1. α-Al2O3 (R-3c), Pb on Al's site, charge 0, spin 1/2, about C3 symmetry, nucleus: Al with 6 O at 1.83 to 2.01 Å, 3.37 Å from the atom with the most spin, mean of 3 alike: DD-PBE0 on HSE06 geometries (remark: the isotropic part lacks core polarization) isotropic ²⁷Al hyperfine coupling a -3.80 MHz, axial ²⁷Al hyperfine coupling b (A∥ = a + 2b) 0.43 MHz
2. wurtzite AlN (P6$_{3}$mc), aluminum-site boron neighboring a nitrogen interstitial (B$_\text{Al}$–N$_\text{i}$), charge +2, spin 1/2, about Cs symmetry, nucleus: Al with 4 N at 1.85 to 1.94 Å, 2.74 Å from the atom with the most spin, mean of 2 alike: PBEsol on HSE06 geometries (remark: the isotropic part lacks core polarization) isotropic ²⁷Al hyperfine coupling a 44.0 MHz, axial ²⁷Al hyperfine coupling b (A∥ = a + 2b) 4.13 MHz
3. beta-Ga$_{2}$O$_{3}$ (C2/m), gallium-site aluminum neighboring gallium-site titanium (Al$_\text{Ga}$–Ti$_\text{Ga}$), charge 0, spin 1/2, on the Ga site with 6 O at a mean 2.00 Å and the Ga site with 6 O at a mean 2.00 Å, about C1 symmetry, nucleus: Al with 6 O at 1.87 to 2.00 Å, part of the defect, 3.04 Å from the atom with the most spin: PBEsol on HSE06 geometries (remark: rough, as it's sensitive to the k-mesh; the isotropic part lacks core polarization) isotropic ²⁷Al hyperfine coupling a 46.8 MHz, axial ²⁷Al hyperfine coupling b (A∥ = a + 2b) 0.81 MHz
4. hexagonal La$_{2}$O$_{3}$, lanthanum-site aluminum neighboring a hydrogen interstitial defect (Al$_\text{La}$–H$_\text{i}$), charge 0, spin 1/2, about C1 symmetry, nucleus: Al with 4 O at 1.79 to 1.80 Å, part of the defect, 4.08 Å from the atom with the most spin: r2SCAN on HSE06 geometries (remark: this charge is never the stable one; the cell is far too small for this state; the isotropic part lacks core polarization) isotropic ²⁷Al hyperfine coupling a 11.1 MHz, axial ²⁷Al hyperfine coupling b (A∥ = a + 2b) 0.28 MHz